TiBi₄ (space group P4/mcc), (110) facet by r2SCAN+rVV10 => work function 4.33 eV
VW₃ (space group Fm-3m), (211) facet by r2SCAN => γ_surf 3.73 J m-2
BaSrF (space group P4/nmm), (001) facet by r2SCAN => work function 2.77 eV
InMo(BO3)2 (space group R-3), temperature: 300, mass of: In, mass: 96.0 by Boltzmann equation in r2SCAN+U, with In's mass set to 96 => mean relative phonon linewidth at 300 K (BTE, r2SCAN+U, one element's mass changed) 0.79 %, fraction of κ_L due to wave-like tunneling at 300 K from the r2SCAN+U Boltzmann transport equation with one element's atomic mass altered 1.08 %, four-phonon scattering fraction for heat-carrying phonons at 300 K (BTE, r2SCAN+U, one element's mass changed) 3.7 %, phonon MFP at 50% κ_L accumulation at 300 K from the r2SCAN+U BTE with the atomic mass of one element modified 72.2 nm